Simulation summary

rev-vdW-DF2//r2SCAN+rVV10 gives the ligand transfer F* + Si(CH3)3(NMe2) → NMe2* + SiF(CH3)3, which hands NMe2 to a top Mg atom (originally bonded to 5 F) on MgF2(110) (in-plane supercell area: 1.58 nm2) (remark: r2SCAN+rVV10 missed its lab check on barriers) an intrinsic activation energy (relative to the adsorbed reactant) of 1.75 eV, a transition-state energy relative to the separated reactants of 0.66 eV, an activation energy of the reverse reaction, measured from the adsorbed products of 0.04 eV and an overall energy barrier, desorption included (largest energy rise from any state to any later state) of 2.49 eV.
HISS predicts that the Fe–Al complex (Fe_Ga–Al_Ga) in hexagonal gallium(III) nitride (net magnetization 5 μB (q = 0), 4 μB (q = -1)) has a mass-weighted displacement ΔQ between charge states 0 and -1 of 0.94 amu^½ Å and a ΔR_max between charge states 0 and -1 of 0.09 Å.
DD-PBE0 on r2SCAN geometries gives an extra La atom in amorphous HfSiO4 (charge +1, Fermi level at mid-gap, mean over cells' lowest sites) (remark: not checked against measurements; a learned potential made the glass) a solution energy relative to a free La atom of -7.22 eV.
r²SCAN gives an O atom (bonded to 1 Ga and 3 Zn; 3.01 Å from the defect) at an O vacancy (charge 0; the missing O was bonded to 1 Ga and 2 Zn; nearest metals Ga at 1.5 Å, Zn at 1.5 Å, Zn at 2.1 Å, Ga at 3.2 Å and Zn at 3.4 Å) in amorphous Ga-Zn oxide (Ga:Zn = 1:2) (remark: not checked against measurements; a learned potential made the glass; with the core hole its sign may differ) an initial-state contribution to the O 1s binding energy shift from the average over O atoms in the defect-free film of 0.27 eV and an initial-state ΔBE(O 1s) vs. the same atom without the defect of -0.13 eV.
RPBE predicts that diffusion of the pair of substitutional O and a vacancy on N sites in bulk WC-type TaN (remark: not checked against measurements) has an activation barrier for migration of 3.52 eV.
DD-r2SCAN gives a Na dopant on an Al site (Na_Al) in w-aluminum nitride (net magnetization 1 μB (q = -1), 0 μB (q = -2)) (remark: such values missed their lab check) an emission FWHM at 0 K for electron capture in charge state -1 of 0.60 eV and a spectral width of the emission at T = 0 K (h⁺ capture, initial q = -2) of 0.52 eV.
PBEsol ΔSCF on r2SCAN geometries predicts that the Mg–F complex (Mg_Si–F_C) in 4H-silicon carbide (4H polytype, charge +1, on the Si site with 4 C at 1.88 to 1.89 Å and the C site with 4 Si at 1.88 to 1.90 Å, atom: Mg with 3 C at 2.05 to 2.07 Å and 1 F at 2.06 Å, part of the defect) (remark: such values missed their lab check, which had only other elements; the frozen core may make Mg's shifts 10 to 20% too large) has a Mg 2p binding energy minus that of magnesium substituting for silicon in charge state -2 of 2.11 eV.
rev-vdW-DF2 gives CH adsorbed on the Si-terminated (112) surface of tetragonal WSi2 precovered with Si at 14.5 nm⁻² (periodic surface cell of 1.24 square nanometres) (remark: the search may have missed a lower arrangement of the layer) a nearest surface Si distance from adsorbate C of 1.89 Å and a d_C–H of the adsorbed species of 1.11 Å.
HSE06 + transition-state theory with a kT/h prefactor gives a Ge dangling bond (backed by two Si and one Ge) near the interface of SiO2 on relaxed Si0.25Ge0.75(001) (0.9 Å into the Si0.25Ge0.75 from interface 1, total charge 0, reaction: Ge-H + H2O → Ge-OH + H2) (remark: one path at one site in one model; the products have a lower arrangement; not checked against measurements) a log10 of the backward rate constant in s⁻¹, including ZPE correction, at 125 °C of 0.7 and a log10 of the backward rate constant in s⁻¹, including ZPE correction, at 400 °C of 5.9.
r2SCAN+rVV10 gives the reaction Si-O + NH3 → Si-NH2 + H-O of one molecule with one Si-O bond in a-HfSiO4 (at the TS for cleavage of one typical Si–O bond (length 1.62 Å, Si–O–Si angle 133°, Si center bound to 4 O, departing O to 2 Si)) (remark: a learned potential made the glass; other bonds change too; a higher saddle may lie on the way; the search may have missed a lower form) an imaginary frequency (rest of the glass fixed) of 677 1/cm, a Si(attacked)–O(leaving) distance of 3.46 Å, a distance between the attacked Si and the N of the molecule of 1.76 Å, an internuclear distance r from the transferred H to the N of the attacking molecule of 1.42 Å and a distance of the transferred hydrogen atom from the leaving oxygen atom of 1.13 Å.
ωB97M-V//ωB97X-D3(BJ) gives the gas-phase insertion SiBr4 + GeH2 → GeH2BrSiBr3 a reaction enthalpy ΔHr (298 K) of -165.8 kJ/mol, a Gibbs free energy of the products relative to the reactants at 100 °C and 1 bar of -112.5 kJ/mol, a Gibbs free energy of the products relative to the reactants at 200 °C and 1 bar of -97.3 kJ/mol, a Gibbs free energy of the products relative to the reactants at 300 °C and 1 bar of -82.1 kJ/mol and a Gibbs free energy of the products relative to the reactants at 400 °C and 1 bar of -66.9 kJ/mol.
binary-encounter-Bethe (BEB) theory on G0W0 levels//ωB97X-D3(BJ) predicts that gaseous SbMe2(NHMe) (name: dimethyl(methylamido)antimony) (remark: this method missed its lab check) has a total electron-impact ionization cross section at the peak of 17.4 Å².
rev-vdW-DF2 predicts that a bilayer of PtSSe (Se-Pt-S from the bottom) on GaS in AbbA BcA stacking (sites lettered from the bottom, anions in capitals, strained to a common lattice) (remark: not checked against measurements) has a change in electrostatic potential from the bottom vacuum to the top vacuum of -867.4 mV, a wavenumber of the rigid-layer shear mode of 15.0 1/cm and an ω_LBM (rigid layers) of 26.8 1/cm.
r2SCAN molecular dynamics predicts that one impact of a neutral 50 eV Ar atom on bare W(110) (incident at 30° from the normal, on a line that passes 1.73 Å from W at the top and 0.96 Å from W at the top, slab at 0 K, depths below the host's highest atom, negative above it) (remark: one trajectory, not a mean) has a projectile kinetic energy at 26.8 fs of 24.09 eV, a projectile kinetic energy at 29.2 fs of 12.52 eV, a projectile kinetic energy at 43 fs of 15.71 eV, a projectile kinetic energy at 57.1 fs of 19.19 eV, a projectile kinetic energy at 77 fs of 20.31 eV and a projectile kinetic energy at 90.1 fs of 20.30 eV.
HSE06 gives a Rh dopant on a Si site (Rh_Si) in orthorhombic silicon carbodiimide nitride (Aea2) (using elemental reference phases for the atomic chemical potentials) (remark: a hybrid suits this metal reservoir poorly; not checked against measurements) a formation energy for EF in the middle of the band gap of 5.98 eV, a most stable charge state with the Fermi level at midgap of -1 e, a formation energy E_f of the defect with charge +1 for a Fermi level at the top of the valence band of 6.00 eV, a formation energy E_f of the defect with charge 0 for a Fermi level at the top of the valence band of 6.85 eV, a formation energy E_f of the defect with charge -1 for a Fermi level at the top of the valence band of 8.88 eV and a formation energy E_f of the defect with charge -2 for a Fermi level at the top of the valence band of 12.56 eV.
rev-vdW-DF2//r2SCAN+rVV10 predicts that SiMeCl3 adsorbed on bare monoclinic HfO2(-111) (undissociated, 0.76 molecules/nm²) (remark: not checked against measurements; at best metastable, as a reacted form is lower in r2SCAN+rVV10) has a binding energy to the surface (negative if bound) of -1.23 eV.